HSE06 on r²SCAN geometries gives a Ga atom (neighbours O at 1.81, 1.89 and 1.89 Å; H at 1.83 Å; nearest metal Ga at 2.54 Å; 1.55 Å from the defect) at an O vacancy holding one H (charge 0; as H on metal; the missing O was bonded to 3 Ga; nearest metals Ga at 1.6 Å, Ga at 2.0 Å, Ga at 2.1 Å, Zn at 3.2 Å and Zn at 3.3 Å) in a-Ga-Zn-O (cation ratio Ga:Zn = 1:1) (remark: not checked against measurements; a learned potential made the glass; it may ionize in a larger cell; this method's Ga and In couplings were 30 to 70% too small in two measured radicals; the isotropic part lacks core polarization; this form is never the stable one in HSE06) an A_iso(⁶⁹Ga) of 857 MHz, a smallest-magnitude principal component of the ⁶⁹Ga HFC tensor of 809 MHz, a principal value of A(⁶⁹Ga) with the second-largest magnitude of 817 MHz and a ⁶⁹Ga HFC tensor principal value of greatest magnitude of 945 MHz.
optB88-vdW//rev-vdW-DF2 gives CH3 adsorbed on Al-terminated γ-TiAl(110) precovered with 4.4 Al(CH3) per nm² (1.37 nm² cell) (remark: the same calculation in rev-vdW-DF2 missed its lab check on clean surfaces) a surface binding energy of the adsorbate, Eb (negative if bound) of -2.06 eV and a shift in adsorption energy vs. the clean surface (positive if weaker) of -0.17 eV.
HSE06 gives Li on Ga's site next to Zn on Ga's site in wurtzite GaN in P63mc (charge -1, spin 1, about Cs symmetry, nucleus: Ga with 4 N at 1.90 to 1.95 Å, 1.95 Å from the atom with the most spin, mean of 2 alike) a ⁶⁹Ga quadrupole coupling constant of 18.1 MHz, a quadrupolar asymmetry parameter ηQ of 0.65, a Voronoi atomic spin population ρ of -0.006 electrons, a s contribution to the site's PAW-sphere spin magnetisation of -0.006 electrons, an integrated p spin density inside the atomic PAW sphere of -0.011 electrons and a d contribution to the site's PAW-sphere spin magnetisation of 0.009 electrons.
PBEsol on HSE06 geometries gives nitrogen-site oxygen complexed with a boron-site vacancy (O_N–V_B) in c-boron nitride (charge -1, spin 1/2, about Cs symmetry, nucleus: N with 3 B at 1.47 to 1.49 Å, 2.74 Å from the atom with the most spin, mean of 2 alike) a ¹⁴N Fermi contact hyperfine constant of 12.7 MHz, a nitrogen-14 anisotropic hyperfine parameter (A∥ − a)/2 of 7.40 MHz, an e²Qq/h (¹⁴N) of -1.89 MHz and a Voronoi atomic spin population ρ of 0.144 electrons.
r²SCAN+rVV10 predicts that m-ZrO₂ (space group P21/c) with substitutional V at 3.12% of cation sites and N at 1.56% of anion sites (stress-free, one quasi-random Zr31VO63N cell) has an average AIM (Bader) charge of V of 2.17 e, an average AIM (Bader) charge of Zr of 2.68 e, an average AIM (Bader) charge of O of -1.34 e and an average AIM (Bader) charge of N of -1.13 e.
r²SCAN on HSE06 geometries predicts that germanium-site technetium (Tc_Ge) in rutile germanium dioxide (charge 0, spin 3/2, about D2h symmetry, nucleus: O with 3 Ge at 1.87 to 1.92 Å, 3.46 Å from the atom with the most spin, mean of 4 alike) has an oxygen-17 quadrupole coupling constant (QCC) of 7.89 MHz and a Voronoi atomic spin population ρ of 0.005 electrons.
r²SCAN on HSE06 geometries predicts that hafnium-site barium complexed with copper at an interstitial site (Ba_Hf–Cuᵢ) in monoclinic hafnium oxide (charge 0, spin 1/2, about C1 symmetry, nucleus: Ba with 7 O at 2.35 to 2.62 Å, part of the defect, 3.13 Å from the atom with the most spin) has a Voronoi atomic spin population ρ of -0.001 electrons.
r²SCAN ΔSCF on r²SCAN+rVV10 geometries predicts that a surface Ru atom (bonded to H and 9 Ru; 1.2 Å below the adsorbate-free surface's top heavy atom) beside reacted ZnEt2 (split into C2H5Zn (on Ru) and C2H5 (on Ru)) on O-precovered Ru(0001) (0.25 ML, hcp sites, 2×2) (coverage 0.57 per nm²) (remark: its lab check passed, but had no case like this; other products may be lower) has a Ru 3d5/2 core-level binding energy relative to EF (calibrated against one experimental peak) of 279.53 eV, a Ru 3d5/2 relative binding energy (substrate line set to zero) of -0.47 eV, an initial-state term of ΔEB(Ru 3d5/2) relative to the substrate line of -0.42 eV and a Ru 3d5/2 XPS shift due to final-state effects, measured from the substrate's own peak of -0.05 eV.
HSE06 gives hafnium-site magnesium complexed with hydrogen at an interstitial site (Mg_Hf–Hᵢ) in HfZrO₄ (HZO) in Pc (net spin 1 μB at charge +2 and 0 μB at charge +1, in a metastable form at charge +1) (remark: the host also self-traps holes; such barriers missed their lab check, and real ones can be far lower) a classical thermal barrier for hole capture from the 1D configuration-coordinate model, starting charge state +1 of 0.10 eV.
HSE06 predicts that silicon-site palladium (Pd_Si) in zincblende GeSi in F-43m (an ordered alloy, charge +1, spin 1/2, about C3v symmetry) (remark: sensitive to the k-mesh) has a total spin-up minus spin-down population of the Ge atoms of 0.55 electrons, a total spin-up minus spin-down population of the Pd atoms of 0.20 electrons and a total spin-up minus spin-down population of the Si atoms of 0.25 electrons.
HSE06 ΔSCF on r²SCAN geometries predicts that arsenic-site silicon complexed with hydrogen at an interstitial site (Si_As–Hᵢ) in c-boron arsenide (charge 0, atom: As with 4 B at 2.04 to 2.07 Å, 2.9 Å from the defect) (remark: such values missed their lab check; one k-point can split like atoms by about 0.3 eV) has an As 3d XPS chemical shift relative to the defect-free host of 0.14 eV.
r²SCAN+rVV10 predicts that the reaction In-O + HCl → In-Cl + H-O of one molecule with one In-O bond in amorphous In₂O₃ network (at one 2.21 Å bond picked for a low transition state, with the attacked In bonded to 5 O, and the leaving O to 4 In at angles of 91°, 97° and 155° to the bond) (remark: a learned potential made the glass; other bonds change too; the molecule falls apart with no barrier; includes a lasting rearrangement of the glass) has a change in zero-point energy on reaction (from the free molecule and the empty glass) of 0.18 eV.
HISS predicts that an O vacancy with added N near the interface of amorphous SiO2 on β-Ga2O3(-201) (1.0 Å into the β-Ga2O3 from interface 1) (remark: one site in one model; includes a wider rearrangement of the stack; not checked against measurements) has a binding energy Eb referenced to an isolated N atom, positive for a bound state, with the defect charge unchanged at +2 of 1.60 eV and a binding energy Eb referenced to an isolated N atom, positive for a bound state, with the defect charge unchanged at +1 of 3.90 eV.
RPBE ΔSCF on r²SCAN+rVV10 geometries predicts that a Si atom (in C3H9Si; bonded to 3 C, and to Si of the surface) of reacted SiMe3F (split into C3H9Si (on Si and Ti) and F (on Ti)) on bare C54-TiSi2(001) (coverage 0.64 per nm²) (remark: not checked against measurements; the thin slab distorts; the surface is metastable, as it has a lower form; other products may be lower) has a core-level Si 2p3/2 binding-energy shift (relative to Si bonded to F and 3 C in gaseous SiMe3F, after adding the adsorbate-free surface's work function) of -3.24 eV.
PBEsol on HSE06 geometries predicts that titanium at an interstitial site (Tiᵢ) in silicon-I (charge 0, spin 1, about C3v symmetry, nucleus: Si with 4 Si at 2.35 to 2.36 Å, 4.52 Å from the atom with the most spin, mean of 3 alike) (remark: the ground state is unsure) has a Voronoi atomic spin population ρ of 0.008 electrons.
r²SCAN on HSE06 geometries gives silicon-site magnesium complexed with oxygen-site sulfur (Mg_Si–S_O) in quartz (silica) in P3₂21 (charge +1, spin 1/2, about C1 symmetry, nucleus: S with 1 O at 1.59 Å and 1 Si at 2.32 Å, part of the defect and with the most spin) (remark: this charge is never the stable one; the isotropic part lacks core polarization) an isotropic component of the sulfur-33 hyperfine interaction of 86.8 MHz and a ³³S anisotropic hf interaction constant b (A_parallel = a_iso + 2b) of 73.7 MHz.
HSE06 ΔSCF on r²SCAN geometries predicts that titanium-site platinum (Pt_Ti) in rutile titanium dioxide in P4₂/mnm (charge 0, atom: Ti with 6 O at 1.93 to 1.98 Å, 3.6 Å from the defect) (remark: such values missed their lab check, which had only other elements) has a Ti 2p XPS chemical shift relative to the defect-free host of -0.09 eV.
r²SCAN+rVV10 gives a bilayer of WSiGeN4 (N-Si-N-W-N-Ge-N from the bottom) on MoSi2N4 with its upper layer shifted 5/6 of the cell's long diagonal from AbBcBbA AbBcBbA stacking (sites lettered from the bottom, anions in capitals, strained to a common lattice, AbBcBbA BcCaCcB is at 1/3) (remark: not checked against measurements) an E − E(AbBcBbA BcCaCcB) of 40.12 meV per unit cell, a vertical distance between the nearest atomic planes of adjacent layers of 3.260 Å and a potential step (top vacuum minus bottom vacuum) of -584.9 mV.
r²SCAN on r²SCAN+rVV10 geometries predicts that a C atom (in C11H19O2; bonded to H and 2 C) of reacted 2,2,6,6-tetramethyl-3,5-heptanedione (enol) (split into C11H19O2 (on Mo) and H (on O)) on Mo(110) slab with a p(2×1) array of O adatoms in threefold-coordinated hollows (½ monolayer) (coverage 0.55 per nm²) (remark: other products may be lower) has a Bader atomic charge q(C) in the electronic ground state of 0.09 e, a Bader charge on core-ionised C, counting the hole's positive charge of -1.30 e and a screening electrons gained by the adsorbate with the core hole (Bader count, which overstates charge transfer) of 0.75.
ωB97M-V//ωB97X-D3(BJ) predicts that the gas-phase insertion pathway from SiBr₄ + SiF₂ to SiBr₃SiBrF₂ (remark: this method missed its lab check on activation energies) has an enthalpy of activation at 298 K (singlet pathway, from separated reactants) of 66.3 kJ mol⁻¹.
optB86b-vdW on r²SCAN geometries gives vacancy-assisted iron migration in hexagonal TiB₂ (titanium diboride) in P6/mmm (on Ti's site, paired with a vacancy of Ti) (remark: not checked against measurements; may not be converged with the cell's size) an Eb(solute–vacancy), with Eb > 0 for attraction of 0.11 eV.
r²SCAN gives an O atom (neighbours Zn at 1.98 Å (which has 4 O), Zn at 1.98 Å (3 O), Zn at 2.08 Å (6 O), In at 2.23 Å (6 O); 2.5 Å from the defect) at an O vacancy holding one H (charge -1; as H on metal; the missing O was bonded to 1 In and 3 Zn; nearest metals Zn at 2.2 Å, Zn at 2.2 Å, Zn at 2.2 Å, In at 2.3 Å and Zn at 2.7 Å) in a-In-Zn-O (cation ratio In:Zn = 1:1) (remark: not checked against measurements; a learned potential made the glass; it may ionize in a larger cell; metals trap two of the electrons, and in HSE06 such forms are almost never as stable as charge +1; without the cell's charged background, about 0.2 eV higher per unit of positive charge; with the core hole its sign may differ) a ΔEB(O 1s, initial state) with respect to the pristine-film O average of 0.06 eV and an initial-state O 1s core-level binding energy shift relative to the same atom in the defect-free structure of 0.40 eV.
r²SCAN-D4/SMD//B3LYP-D4 predicts that Si–O bond cleavage by aqueous H₂PO₄⁻ at Si(OH)₂-O in the Si(OH)₂O(SiH₂O)₂ ring (a cluster model of strained SiO₂) (3 further explicit waters, etchant at 1 mol/L, associative path) (remark: this method missed its lab check) has a Δ‡G at 25 °C (greatest increase from the reactants or any preceding local minimum) of 50.3 kJ mol⁻¹ and a log10 of the per-bond transition state theory rate in s⁻¹ at 25 °C in 1 M etchant of 4.0.
LAK on r²SCAN geometries predicts that cubic BN (F-43m) with Cd/(Cd+B) = 1.56% (1.3×10²¹ cm⁻³) (periodic array of neutral dopants, at the undoped r2SCAN lattice, no spin-orbit coupling) (remark: not checked against measurements; the valence band edge is ill-defined) has a dopant-induced shift ΔE of the lowest-lying sublevel of the majority-spin valence-band edge of -0.222 eV, a weight of the valence band maximum (VBM) state in its lowest split level, majority spin of 71 %, a majority-spin VB edge shift (doped − undoped), second-lowest split level of 0.580 eV and a spectral weight of the next-to-lowest majority-spin level formed by the splitting of the top of the valence band of 24 %.
rev-vdW-DF2 gives solid Ti(C18H15As)2Cl4 (C18H15As has SMILES c1ccc([As](c2ccccc2)c2ccccc2)cc1) (molecular crystal, space group P-1, 1 formula unit per primitive cell, an ordered model of a disordered crystal) a ⟨Ti–Cl⟩ of 2.293 Å, a ⟨Ti–As⟩ of 2.755 Å, a minimum intermolecular C–H distance of 2.61 Å, a minimum intermolecular Cl–H distance of 2.77 Å and a shortest intermolecular d(H···H) of 2.20 Å.
r²SCAN gives aluminum-site germanium (Ge_Al) in cubic AlSc in Pm-3m a Ge Bader charge of -1.84 e, a μ(Ge) of 0 Bohr magnetons, a defect relaxation volume of -1.3 Å³, a d_min(Ge-Sc) of 2.87 Å and a d_min(Ge-Al) of 3.45 Å.
LDA + Kubo-Greenwood on PBEsol geometries predicts that a random distribution of Mo on the Al sublattice of cubic Al (aluminum) in Fm-3m (5.8 per 100 lattice sites, atoms at rest, averaged over directions) has an electrical resistivity in the T → 0 limit of 45.1 μΩ·cm and a specific residual resistivity of the defects ρ0/c of 7.8 μΩ cm per % of sites.
r²SCAN ΔSCF on r²SCAN+rVV10 geometries predicts that a surface Ir atom (bonded to 9 Ir, and to N of the adsorbate; 0.1 Å above the adsorbate-free surface's top heavy atom) beside the adsorbed product of the step NMe2* → MeN=CH2* + H* (earlier: NMe2 is adsorbed alone) on bare Ir(111) (coverage 0.98 per nm²) (remark: its lab check passed, but had no case like this; the product may have lower forms) has an Ir 4f7/2 core-level binding energy relative to EF (calibrated against one experimental peak) of 60.69 eV, an Ir 4f7/2 relative binding energy (substrate line set to zero) of -0.12 eV, an initial-state term of ΔEB(Ir 4f7/2) relative to the substrate line of -0.22 eV and an Ir 4f7/2 XPS shift due to final-state effects, measured from the substrate's own peak of 0.10 eV.
HSE06 on r²SCAN geometries gives an O atom (of a hydroxyl; neighbours Zn at 2.05 Å (which has 4 O), Zn at 2.08 Å (4 O), In at 2.48 Å (5 O); H at 0.968 Å; 0.97 Å from the defect) at an O vacancy holding two H (charge +2; as one H on metal and a hydroxyl; the missing O was bonded to 1 In, 1 Ga and 2 Zn; nearest metals Ga at 1.9 Å, Zn at 2.0 Å, In at 2.6 Å, Ga at 3.3 Å and Zn at 3.5 Å) in In-Ga-Zn oxide (amorphous, 1:1:4 metal atomic ratio) (remark: such values missed their lab check; a learned potential made the glass; the structure isn't a minimum in HSE06) a ¹⁷O C_Q of -6.57 MHz and a ηQ of 0.66.
PBEsol on HSE06 geometries predicts that Te on O's site in wurtzite ZnO in P63mc (charge +1, spin 1/2, about C1 symmetry) has a total spin-up minus spin-down population of the O atoms of 0.43 electrons, a total spin-up minus spin-down population of the Te atoms of 0.40 electrons and a total spin-up minus spin-down population of the Zn atoms of 0.17 electrons.
harmonic transition-state theory on r²SCAN+rVV10//rev-vdW-DF2 gives the dissociation of adsorbed SiH₃Cl into adsorbed SiH₂Cl and H on Co/Si-terminated CoSi(100) at a preadsorbed Si coverage of 13.7 nm⁻² (1.17 nm² cell) (remark: the same calculation in rev-vdW-DF2 missed its lab check on clean surfaces' barriers; the slab's lower magnetic state isn't used) a lg(k_fwd/s⁻¹) at 200 °C of 6.6, a lg(k_fwd/s⁻¹) at 300 °C of 7.4, a lg(k_fwd/s⁻¹) at 400 °C of 7.9, a common logarithm of the rate constant of the back reaction in s⁻¹ per site, at 300 °C and unit coverages of -0.6 and a log10 of the reaction probability per incident gas molecule at 300 °C of -4.8.
PBEsol on r²SCAN+rVV10 geometries gives a free-standing (111) film of 6 cation layers cut from polar orthorhombic (Pca21) HfO2 (polar axis c, with 1 × (OH⁻ added on the positive face and H⁺ added on the negative face), doped with 2 Al for Hf and 1 O vacancy per 45 Å² cell, dopants in the outermost cation layer at the polarization's positive face) (remark: not checked against measurements; includes a lasting rearrangement of the host) an energy to dissolve Al from α-alumina, with the displaced host cations forming monoclinic HfO₂ of 0.448 eV per Al.